Relaxed structures from a DFT study of the etch step (*C)2(*CH)CH + HF(g) → (*C)(*CH)CHF + *CH (HF breaking the C-C back bond) on diamond(100)-(2×1), with one H on each dimer atom

They can include metastable forms, forms that only their symmetry keeps from distorting, and reference structures, such as a clean host or a free molecule. Many lattices were held, and may come from another functional. Learned potentials proposed many of the starting structures, and made any amorphous part.

A slab (128 C, 1 F and 33 H atoms), relaxed in r2SCAN+rVV10 with the first 64 atoms held:
162
Lattice="10.0616 0 0 0 10.0616 0 0 0 25" pbc="T T F"
H 0 0.053 6.001
H 2.515 0.054 6
H 5.031 0.055 6
H 7.546 0.054 6
H 0 2.539 6.028
H 2.516 2.54 6.028
H 5.031 2.541 6.029
H 7.546 2.54 6.028
H 0 5.085 6
H 2.516 5.085 6
H 5.031 5.085 6.001
H 7.546 5.085 6
H 0 7.57 6.028
H 2.517 7.57 6.029
H 5.031 7.57 6.028
H 7.544 7.57 6.029
C 0 0.473 7.012
C 2.515 0.473 7.011
C 5.031 0.474 7.012
C 7.546 0.473 7.011
C 0 2.096 7.029
C 2.515 2.097 7.029
C 5.031 2.097 7.03
C 7.546 2.097 7.029
C 0 5.504 7.012
C 2.515 5.504 7.012
C 5.031 5.504 7.012
C 7.546 5.504 7.012
C 0 7.127 7.03
C 2.516 7.127 7.03
C 5.031 7.127 7.029
C 7.546 7.127 7.03
C 1.258 0.11 7.818
C 3.773 0.11 7.818
C 6.288 0.11 7.818
C 8.804 0.11 7.818
C 1.258 2.446 7.843
C 3.773 2.446 7.844
C 6.289 2.446 7.844
C 8.804 2.446 7.843
C 1.258 5.141 7.818
C 3.773 5.141 7.819
C 6.288 5.141 7.819
C 8.804 5.141 7.818
C 1.258 7.477 7.843
C 3.774 7.477 7.843
C 6.288 7.477 7.843
C 8.804 7.477 7.843
C 1.258 3.808 8.638
C 3.773 3.808 8.638
C 6.289 3.808 8.638
C 8.804 3.808 8.638
C 1.258 8.839 8.638
C 3.773 8.839 8.638
C 6.288 8.839 8.638
C 8.804 8.839 8.638
C 1.258 1.258 8.823
C 3.773 1.258 8.823
C 6.288 1.258 8.823
C 8.804 1.258 8.823
C 1.258 6.289 8.823
C 3.773 6.289 8.824
C 6.288 6.289 8.824
C 8.804 6.289 8.823
C 0 3.809 9.563
C 2.515 3.809 9.563
C 5.031 3.809 9.564
C 7.546 3.809 9.563
C 0 8.84 9.563
C 2.516 8.84 9.563
C 5.031 8.84 9.563
C 7.546 8.84 9.563
C 0 1.261 9.675
C 2.515 1.261 9.675
C 5.031 1.261 9.675
C 7.546 1.261 9.675
C 0 6.292 9.675
C 2.516 6.292 9.675
C 5.031 6.291 9.675
C 7.546 6.292 9.675
C 0 2.556 10.457
C 2.515 2.556 10.456
C 5.031 2.556 10.457
C 7.546 2.556 10.457
C 0 7.587 10.457
C 2.516 7.587 10.456
C 5.031 7.587 10.456
C 7.546 7.587 10.457
C 0 0.009 10.569
C 2.516 0.009 10.569
C 5.031 0.009 10.569
C 7.546 0.009 10.569
C 0 5.039 10.568
C 2.516 5.039 10.569
C 5.031 5.039 10.569
C 7.546 5.039 10.569
C 1.258 2.559 11.308
C 3.773 2.559 11.308
C 6.288 2.559 11.308
C 8.804 2.559 11.308
C 1.258 7.589 11.307
C 3.773 7.589 11.308
C 6.288 7.589 11.308
C 8.804 7.589 11.309
C 1.258 0.01 11.494
C 3.773 0.01 11.495
C 6.288 0.01 11.494
C 8.804 0.011 11.495
C 1.258 5.04 11.494
C 3.773 5.04 11.494
C 6.288 5.04 11.494
C 8.804 5.04 11.493
C 1.258 1.373 12.289
C 3.773 1.372 12.29
C 6.288 1.372 12.29
C 8.804 1.373 12.291
C 1.258 3.708 12.312
C 3.773 3.708 12.313
C 6.288 3.708 12.313
C 8.804 3.708 12.313
C 1.259 6.401 12.288
C 3.773 6.402 12.289
C 6.288 6.401 12.288
C 8.804 6.401 12.288
C 1.259 8.738 12.311
C 3.773 8.738 12.313
C 6.287 8.739 12.312
C 8.805 8.739 12.315
C 0.001 1.724 13.104
C 2.515 1.723 13.104
C 5.03 1.723 13.103
C 7.545 1.725 13.104
C 0 3.346 13.119
C 2.515 3.346 13.12
C 5.031 3.346 13.119
C 7.546 3.347 13.119
C 7.546 6.75 13.102
C 0.001 6.75 13.101
C 2.515 6.753 13.103
C 5.03 6.753 13.103
C 0.003 8.372 13.117
C 2.515 8.376 13.119
C 5.03 8.376 13.119
C 7.545 8.372 13.115
H 0.006 1.293 14.111
H 2.512 1.283 14.108
H 5.029 1.283 14.108
H 7.541 1.296 14.113
H 0 3.764 14.132
H 2.515 3.765 14.132
H 5.031 3.765 14.132
H 7.546 3.767 14.132
H 0.002 6.308 14.105
H 2.515 6.311 14.106
H 5.031 6.312 14.107
H 7.545 6.309 14.105
H 0.028 8.786 14.134
H 2.513 8.797 14.132
H 5.029 8.796 14.132
H 7.518 8.784 14.136
H 8.733 9.692 15.267
F 8.942 0.075 16.052

A slab (128 C, 1 F and 33 H atoms), relaxed in r2SCAN+rVV10 with the first 64 atoms held:
162
Lattice="10.0616 0 0 0 10.0616 0 0 0 25" pbc="T T F"
H 0 0.053 6.001
H 2.515 0.054 6
H 5.031 0.055 6
H 7.546 0.054 6
H 0 2.539 6.028
H 2.516 2.54 6.028
H 5.031 2.541 6.029
H 7.546 2.54 6.028
H 0 5.085 6
H 2.516 5.085 6
H 5.031 5.085 6.001
H 7.546 5.085 6
H 0 7.57 6.028
H 2.517 7.57 6.029
H 5.031 7.57 6.028
H 7.544 7.57 6.029
C 0 0.473 7.012
C 2.515 0.473 7.011
C 5.031 0.474 7.012
C 7.546 0.473 7.011
C 0 2.096 7.029
C 2.515 2.097 7.029
C 5.031 2.097 7.03
C 7.546 2.097 7.029
C 0 5.504 7.012
C 2.515 5.504 7.012
C 5.031 5.504 7.012
C 7.546 5.504 7.012
C 0 7.127 7.03
C 2.516 7.127 7.03
C 5.031 7.127 7.029
C 7.546 7.127 7.03
C 1.258 0.11 7.818
C 3.773 0.11 7.818
C 6.288 0.11 7.818
C 8.804 0.11 7.818
C 1.258 2.446 7.843
C 3.773 2.446 7.844
C 6.289 2.446 7.844
C 8.804 2.446 7.843
C 1.258 5.141 7.818
C 3.773 5.141 7.819
C 6.288 5.141 7.819
C 8.804 5.141 7.818
C 1.258 7.477 7.843
C 3.774 7.477 7.843
C 6.288 7.477 7.843
C 8.804 7.477 7.843
C 1.258 3.808 8.638
C 3.773 3.808 8.638
C 6.289 3.808 8.638
C 8.804 3.808 8.638
C 1.258 8.839 8.638
C 3.773 8.839 8.638
C 6.288 8.839 8.638
C 8.804 8.839 8.638
C 1.258 1.258 8.823
C 3.773 1.258 8.823
C 6.288 1.258 8.823
C 8.804 1.258 8.823
C 1.258 6.289 8.823
C 3.773 6.289 8.824
C 6.288 6.289 8.824
C 8.804 6.289 8.823
C 0 3.809 9.563
C 2.515 3.809 9.564
C 5.031 3.809 9.564
C 7.546 3.809 9.564
C 0 8.839 9.563
C 2.516 8.84 9.563
C 5.031 8.84 9.563
C 7.546 8.84 9.563
C 0 1.261 9.675
C 2.516 1.261 9.675
C 5.031 1.261 9.675
C 7.546 1.261 9.675
C 0 6.292 9.675
C 2.515 6.292 9.675
C 5.031 6.292 9.676
C 7.546 6.292 9.675
C 0 2.556 10.457
C 2.515 2.556 10.456
C 5.031 2.556 10.456
C 7.546 2.556 10.457
C 0 7.587 10.457
C 2.516 7.587 10.456
C 5.031 7.587 10.457
C 7.546 7.587 10.457
C 0 0.009 10.568
C 2.516 0.009 10.568
C 5.031 0.009 10.569
C 7.546 0.009 10.569
C 0 5.04 10.569
C 2.516 5.04 10.569
C 5.031 5.04 10.569
C 7.546 5.04 10.569
C 1.258 2.558 11.308
C 3.773 2.559 11.308
C 6.289 2.558 11.308
C 8.804 2.559 11.308
C 1.258 7.59 11.308
C 3.773 7.59 11.308
C 6.288 7.59 11.308
C 8.804 7.59 11.308
C 1.258 0.01 11.494
C 3.773 0.01 11.494
C 6.289 0.01 11.494
C 8.804 0.01 11.494
C 1.258 5.04 11.494
C 3.773 5.041 11.494
C 6.289 5.04 11.495
C 8.804 5.04 11.494
C 1.258 1.371 12.289
C 3.773 1.372 12.288
C 6.288 1.371 12.289
C 8.804 1.371 12.289
C 1.258 3.707 12.312
C 3.773 3.707 12.312
C 6.288 3.708 12.313
C 8.804 3.708 12.313
C 1.258 6.403 12.289
C 3.773 6.403 12.289
C 6.288 6.403 12.289
C 8.804 6.402 12.289
C 1.258 8.739 12.312
C 3.773 8.739 12.312
C 6.288 8.739 12.313
C 8.804 8.739 12.312
C 0 1.723 13.102
C 2.516 1.722 13.103
C 5.031 1.722 13.103
C 7.546 1.723 13.102
C 0 3.345 13.118
C 2.516 3.345 13.119
C 5.031 3.345 13.119
C 7.546 3.345 13.119
C 0 6.754 13.102
C 2.515 6.755 13.102
C 5.031 6.755 13.103
C 7.546 6.754 13.102
C 0 8.377 13.118
C 2.515 8.378 13.119
C 5.031 8.378 13.12
C 7.546 8.377 13.118
H 0.001 1.28 14.106
H 2.519 1.279 14.106
H 5.028 1.278 14.106
H 7.546 1.28 14.106
H 0.001 3.766 14.131
H 2.516 3.766 14.131
H 5.03 3.767 14.131
H 7.547 3.766 14.131
H 0.001 6.312 14.106
H 2.515 6.312 14.106
H 5.03 6.312 14.107
H 7.547 6.312 14.107
H 0 8.798 14.131
H 2.518 8.801 14.131
H 5.027 8.801 14.131
H 7.546 8.798 14.131
F 3.777 0 16.134
H 3.802 9.953 17.049

A slab (128 C, 1 F and 33 H atoms), relaxed in r2SCAN+rVV10 with the first 64 atoms held:
162
Lattice="10.0616 0 0 0 10.0616 0 0 0 25" pbc="T T F"
H 0 0.053 6.001
H 2.515 0.054 6
H 5.031 0.055 6
H 7.546 0.054 6
H 0 2.539 6.028
H 2.516 2.54 6.028
H 5.031 2.541 6.029
H 7.546 2.54 6.028
H 0 5.085 6
H 2.516 5.085 6
H 5.031 5.085 6.001
H 7.546 5.085 6
H 0 7.57 6.028
H 2.517 7.57 6.029
H 5.031 7.57 6.028
H 7.544 7.57 6.029
C 0 0.473 7.012
C 2.515 0.473 7.011
C 5.031 0.474 7.012
C 7.546 0.473 7.011
C 0 2.096 7.029
C 2.515 2.097 7.029
C 5.031 2.097 7.03
C 7.546 2.097 7.029
C 0 5.504 7.012
C 2.515 5.504 7.012
C 5.031 5.504 7.012
C 7.546 5.504 7.012
C 0 7.127 7.03
C 2.516 7.127 7.03
C 5.031 7.127 7.029
C 7.546 7.127 7.03
C 1.258 0.11 7.818
C 3.773 0.11 7.818
C 6.288 0.11 7.818
C 8.804 0.11 7.818
C 1.258 2.446 7.843
C 3.773 2.446 7.844
C 6.289 2.446 7.844
C 8.804 2.446 7.843
C 1.258 5.141 7.818
C 3.773 5.141 7.819
C 6.288 5.141 7.819
C 8.804 5.141 7.818
C 1.258 7.477 7.843
C 3.774 7.477 7.843
C 6.288 7.477 7.843
C 8.804 7.477 7.843
C 1.258 3.808 8.638
C 3.773 3.808 8.638
C 6.289 3.808 8.638
C 8.804 3.808 8.638
C 1.258 8.839 8.638
C 3.773 8.839 8.638
C 6.288 8.839 8.638
C 8.804 8.839 8.638
C 1.258 1.258 8.823
C 3.773 1.258 8.823
C 6.288 1.258 8.823
C 8.804 1.258 8.823
C 1.258 6.289 8.823
C 3.773 6.289 8.824
C 6.288 6.289 8.824
C 8.804 6.289 8.823
C 0 3.809 9.563
C 2.515 3.809 9.563
C 5.031 3.809 9.563
C 7.546 3.809 9.563
C 0 8.84 9.563
C 2.516 8.84 9.563
C 5.031 8.84 9.563
C 7.546 8.84 9.563
C 0 1.261 9.675
C 2.515 1.261 9.675
C 5.031 1.261 9.675
C 7.546 1.261 9.675
C 0 6.292 9.675
C 2.515 6.292 9.675
C 5.031 6.292 9.675
C 7.546 6.292 9.675
C 0 2.556 10.457
C 2.516 2.556 10.456
C 5.031 2.556 10.456
C 7.546 2.556 10.457
C 0 7.587 10.457
C 2.516 7.587 10.456
C 5.031 7.587 10.456
C 7.546 7.587 10.457
C 0 0.009 10.569
C 2.516 0.009 10.569
C 5.031 0.009 10.568
C 7.546 0.009 10.569
C 0 5.04 10.569
C 2.516 5.04 10.569
C 5.031 5.04 10.569
C 7.546 5.04 10.569
C 1.258 2.559 11.308
C 3.773 2.559 11.308
C 6.288 2.559 11.308
C 8.804 2.559 11.309
C 1.258 7.589 11.308
C 3.773 7.59 11.308
C 6.288 7.589 11.308
C 8.804 7.589 11.309
C 1.258 0.01 11.494
C 3.773 0.01 11.494
C 6.288 0.01 11.494
C 8.804 0.01 11.495
C 1.258 5.04 11.494
C 3.773 5.04 11.494
C 6.288 5.04 11.494
C 8.804 5.04 11.494
C 1.259 1.372 12.289
C 3.773 1.372 12.289
C 6.288 1.372 12.288
C 8.804 1.372 12.291
C 1.259 3.708 12.312
C 3.773 3.708 12.312
C 6.288 3.708 12.312
C 8.804 3.708 12.313
C 1.258 6.402 12.289
C 3.773 6.402 12.289
C 6.288 6.402 12.289
C 8.804 6.402 12.289
C 1.259 8.739 12.313
C 3.773 8.738 12.312
C 6.287 8.738 12.311
C 8.804 8.739 12.315
C 0.001 1.725 13.102
C 2.517 1.723 13.103
C 5.031 1.723 13.103
C 7.544 1.726 13.101
C 0 3.347 13.119
C 2.516 3.346 13.119
C 5.031 3.346 13.119
C 7.546 3.347 13.119
C 0 6.751 13.103
C 2.516 6.753 13.103
C 5.031 6.754 13.103
C 7.546 6.751 13.102
C 0.001 8.374 13.118
C 2.516 8.376 13.119
C 5.031 8.376 13.119
C 7.544 8.373 13.118
H 0.015 1.295 14.113
H 2.519 1.283 14.107
H 5.033 1.282 14.107
H 7.527 1.298 14.111
H 0.001 3.766 14.132
H 2.516 3.765 14.132
H 5.03 3.765 14.132
H 7.547 3.764 14.133
H 0 6.313 14.108
H 2.516 6.313 14.107
H 5.031 6.313 14.107
H 7.545 6.312 14.107
H 0.016 8.783 14.138
H 2.518 8.796 14.132
H 5.033 8.797 14.132
H 7.525 8.779 14.137
H 8.738 10.054 15.202
F 8.577 0.072 16.111

A slab (128 C, 1 F and 33 H atoms), relaxed in r2SCAN+rVV10 with the first 64 atoms held:
162
Lattice="10.0616 0 0 0 10.0616 0 0 0 25" pbc="T T F"
H 0 0.053 6.001
H 2.515 0.054 6
H 5.031 0.055 6
H 7.546 0.054 6
H 0 2.539 6.028
H 2.516 2.54 6.028
H 5.031 2.541 6.029
H 7.546 2.54 6.028
H 0 5.085 6
H 2.516 5.085 6
H 5.031 5.085 6.001
H 7.546 5.085 6
H 0 7.57 6.028
H 2.517 7.57 6.029
H 5.031 7.57 6.028
H 7.544 7.57 6.029
C 0 0.473 7.012
C 2.515 0.473 7.011
C 5.031 0.474 7.012
C 7.546 0.473 7.011
C 0 2.096 7.029
C 2.515 2.097 7.029
C 5.031 2.097 7.03
C 7.546 2.097 7.029
C 0 5.504 7.012
C 2.515 5.504 7.012
C 5.031 5.504 7.012
C 7.546 5.504 7.012
C 0 7.127 7.03
C 2.516 7.127 7.03
C 5.031 7.127 7.029
C 7.546 7.127 7.03
C 1.258 0.11 7.818
C 3.773 0.11 7.818
C 6.288 0.11 7.818
C 8.804 0.11 7.818
C 1.258 2.446 7.843
C 3.773 2.446 7.844
C 6.289 2.446 7.844
C 8.804 2.446 7.843
C 1.258 5.141 7.818
C 3.773 5.141 7.819
C 6.288 5.141 7.819
C 8.804 5.141 7.818
C 1.258 7.477 7.843
C 3.774 7.477 7.843
C 6.288 7.477 7.843
C 8.804 7.477 7.843
C 1.258 3.808 8.638
C 3.773 3.808 8.638
C 6.289 3.808 8.638
C 8.804 3.808 8.638
C 1.258 8.839 8.638
C 3.773 8.839 8.638
C 6.288 8.839 8.638
C 8.804 8.839 8.638
C 1.258 1.258 8.823
C 3.773 1.258 8.823
C 6.288 1.258 8.823
C 8.804 1.258 8.823
C 1.258 6.289 8.823
C 3.773 6.289 8.824
C 6.288 6.289 8.824
C 8.804 6.289 8.823
C 0 3.809 9.563
C 2.515 3.809 9.564
C 5.031 3.809 9.564
C 7.546 3.809 9.564
C 0 8.839 9.563
C 2.516 8.84 9.563
C 5.031 8.84 9.563
C 7.546 8.839 9.563
C 0 1.261 9.675
C 2.516 1.261 9.675
C 5.031 1.261 9.675
C 7.546 1.261 9.675
C 0 6.292 9.675
C 2.515 6.292 9.675
C 5.031 6.292 9.676
C 7.546 6.292 9.675
C 0 2.556 10.457
C 2.515 2.556 10.456
C 5.031 2.556 10.457
C 7.546 2.556 10.457
C 0 7.587 10.457
C 2.515 7.587 10.456
C 5.031 7.587 10.457
C 7.546 7.587 10.457
C 0 0.009 10.569
C 2.516 0.009 10.568
C 5.031 0.009 10.569
C 7.546 0.009 10.569
C 0 5.04 10.569
C 2.515 5.04 10.569
C 5.031 5.04 10.569
C 7.546 5.04 10.569
C 1.258 2.559 11.308
C 3.773 2.559 11.308
C 6.289 2.559 11.308
C 8.804 2.559 11.308
C 1.258 7.59 11.308
C 3.773 7.59 11.308
C 6.288 7.59 11.308
C 8.804 7.59 11.308
C 1.258 0.009 11.494
C 3.773 0.009 11.493
C 6.289 0.009 11.494
C 8.804 0.009 11.494
C 1.258 5.041 11.494
C 3.773 5.041 11.494
C 6.289 5.041 11.495
C 8.804 5.041 11.495
C 1.258 1.371 12.288
C 3.773 1.371 12.288
C 6.289 1.371 12.289
C 8.804 1.371 12.289
C 1.258 3.708 12.312
C 3.773 3.708 12.312
C 6.289 3.708 12.313
C 8.804 3.708 12.313
C 1.257 6.403 12.289
C 3.773 6.403 12.289
C 6.289 6.403 12.29
C 8.804 6.403 12.289
C 1.257 8.739 12.312
C 3.773 8.739 12.312
C 6.289 8.739 12.313
C 8.804 8.738 12.313
C 0 1.723 13.102
C 2.516 1.722 13.102
C 5.031 1.722 13.102
C 7.547 1.723 13.102
C 0 3.345 13.118
C 2.515 3.345 13.118
C 5.031 3.345 13.119
C 7.546 3.345 13.119
C 0 6.754 13.103
C 2.515 6.754 13.102
C 5.031 6.754 13.102
C 7.546 6.754 13.103
C 0 8.376 13.119
C 2.516 8.377 13.118
C 5.031 8.377 13.118
C 7.546 8.376 13.12
H 0 1.279 14.106
H 2.516 1.28 14.106
H 5.031 1.279 14.105
H 7.547 1.279 14.106
H 0 3.767 14.131
H 2.516 3.766 14.131
H 5.03 3.767 14.131
H 7.547 3.767 14.131
H 2.515 6.313 14.106
H 5.031 6.313 14.107
H 7.549 6.318 14.109
H 10.06 6.317 14.108
H 2.516 8.799 14.131
H 5.029 8.799 14.131
H 7.549 8.792 14.134
H 10.059 8.793 14.133
F 8.798 7.558 16.236
H 8.861 7.364 17.135

A slab (128 C, 1 F and 33 H atoms), relaxed in r2SCAN+rVV10 with the first 64 atoms held:
162
Lattice="10.0616 0 0 0 10.0616 0 0 0 25" pbc="T T F"
H 0 0.053 6.001
H 2.515 0.054 6
H 5.031 0.055 6
H 7.546 0.054 6
H 0 2.539 6.028
H 2.516 2.54 6.028
H 5.031 2.541 6.029
H 7.546 2.54 6.028
H 0 5.085 6
H 2.516 5.085 6
H 5.031 5.085 6.001
H 7.546 5.085 6
H 0 7.57 6.028
H 2.517 7.57 6.029
H 5.031 7.57 6.028
H 7.544 7.57 6.029
C 0 0.473 7.012
C 2.515 0.473 7.012
C 5.031 0.474 7.012
C 7.546 0.473 7.012
C 0 2.096 7.029
C 2.516 2.097 7.029
C 5.031 2.097 7.03
C 7.546 2.097 7.029
C 0 5.504 7.012
C 2.516 5.504 7.012
C 5.031 5.504 7.012
C 7.546 5.504 7.012
C 0 7.127 7.03
C 2.516 7.127 7.03
C 5.031 7.127 7.029
C 7.546 7.127 7.03
C 1.258 0.11 7.818
C 3.773 0.11 7.818
C 6.288 0.11 7.818
C 8.804 0.11 7.818
C 1.258 2.446 7.843
C 3.773 2.446 7.844
C 6.289 2.446 7.844
C 8.804 2.446 7.843
C 1.258 5.141 7.818
C 3.773 5.141 7.819
C 6.288 5.141 7.819
C 8.804 5.141 7.818
C 1.258 7.477 7.843
C 3.774 7.477 7.843
C 6.288 7.477 7.843
C 8.804 7.477 7.843
C 1.258 3.808 8.638
C 3.773 3.808 8.638
C 6.289 3.808 8.638
C 8.804 3.808 8.638
C 1.258 8.839 8.638
C 3.774 8.839 8.638
C 6.288 8.839 8.638
C 8.804 8.839 8.638
C 1.258 1.258 8.823
C 3.773 1.258 8.823
C 6.288 1.258 8.823
C 8.804 1.258 8.823
C 1.258 6.289 8.823
C 3.774 6.289 8.824
C 6.288 6.289 8.824
C 8.804 6.289 8.823
C 2.513 3.806 9.56
C 5.029 3.802 9.561
C 7.545 3.809 9.564
C 10.06 3.814 9.562
C 0 8.844 9.556
C 2.515 8.839 9.555
C 5.038 8.832 9.576
C 7.541 8.84 9.575
C 0.011 1.274 9.658
C 2.518 1.262 9.67
C 5.038 1.251 9.683
C 7.543 1.259 9.679
C 2.511 6.286 9.666
C 5.034 6.288 9.681
C 7.541 6.297 9.688
C 10.056 6.296 9.676
C 0.004 2.565 10.45
C 2.504 7.579 10.436
C 0.028 0.036 10.528
C 5.033 2.547 10.458
C 2.518 2.554 10.454
C 7.547 2.556 10.457
C 5.031 7.579 10.478
C 7.534 7.596 10.49
C 10.047 7.59 10.458
C 2.524 0.012 10.557
C 7.561 0.002 10.58
C 2.505 5.033 10.56
C 5.021 5.025 10.562
C 7.54 5.04 10.573
C 10.053 5.046 10.571
C 5.044 10.05 10.591
C 3.775 2.55 11.307
C 6.291 2.545 11.31
C 1.261 2.562 11.303
C 8.81 2.571 11.302
C 1.25 7.589 11.289
C 3.748 7.574 11.286
C 8.778 7.621 11.339
C 8.872 0.05 11.43
C 6.29 7.571 11.382
C 1.274 0.017 11.471
C 1.247 5.042 11.491
C 3.755 5.025 11.48
C 6.27 5.013 11.487
C 8.797 5.055 11.503
C 3.771 10.061 11.488
C 6.313 10.049 11.558
C 8.924 8.841 12.237
C 1.264 1.373 12.28
C 3.775 1.362 12.29
C 6.298 1.36 12.301
C 8.824 1.383 12.264
C 1.258 3.709 12.31
C 3.771 3.698 12.309
C 6.287 3.689 12.312
C 8.806 3.715 12.316
C 6.246 6.334 12.303
C 1.234 6.408 12.279
C 3.728 6.379 12.262
C 8.776 6.437 12.321
C 1.273 8.741 12.28
C 3.725 8.718 12.28
C 6.218 8.666 12.466
H 8.102 8.999 12.865
C 0.007 1.725 13.092
C 2.517 1.719 13.1
C 5.033 1.714 13.108
C 7.564 1.71 13.094
C 0.004 3.347 13.117
C 2.516 3.342 13.116
C 5.029 3.335 13.118
C 7.551 3.328 13.119
C 2.484 6.748 13.084
C 4.947 6.696 13.089
C 10.051 6.795 13.107
C 4.897 8.342 13.114
C 0.045 8.423 13.085
C 2.494 8.372 13.089
C 7.492 6.56 13.186
C 7.051 7.922 13.767
H 7.538 5.843 14.016
H 2.509 1.278 14.104
H 5.029 1.275 14.113
H 7.581 1.258 14.093
H 10.057 1.275 14.091
H 7.546 3.728 14.138
H 0.009 3.765 14.131
H 2.519 3.762 14.128
H 5.029 3.758 14.13
H 4.909 6.245 14.088
H 2.489 6.311 14.09
H 0.009 6.382 14.123
H 4.813 8.749 14.128
H 2.5 8.804 14.097
H 0.056 8.861 14.083
H 6.286 7.687 14.498
F 7.926 8.626 14.619
